First-principles data

With r2SCAN+D3(BJ)+SOC, we obtain for the (11-20) surface plane of Sc2YN [R-3m] (9.7 Å thick film) (remark: doubtful: it includes the strain energy of another functional's geometry) a surface energy σ of 1.48 J/m2.

With PET-OMAD-S (machine-learned potential), we obtain for Ag5Lu [C2/m] (remark: doubtful: it relaxed to a cell whose proportions differ from the given one's by over 8%) a V/N of 18.2 Å³/atom.

With revPBE0, we obtain for chalcopyrite GaAgSe2 [I-42d] a calculated maximum bandgap in the neighbourhood of the Fermi energy of 2.074 eV and a calculated ε(lowest unoccupied) − ε(highest occupied) of 2.074 eV. In the lab, GaAgSe2 (I-42d) shows a band gap of 1.8 eV (chalcopyrite, 298 K).

Calculations on the point defect Mg(Ag) (site 1 of 2) in 4H-Ag [P6_3/mmc] (1-in-48 replacement) with r²SCAN yield an a-axis length of 2.901 Å, a unit-cell edge length c of 9.507 Å, a mean distance between the dopant and its 12 nearest neighbours of 2.903 Å and a relative change in volume per atom of 0.092 %.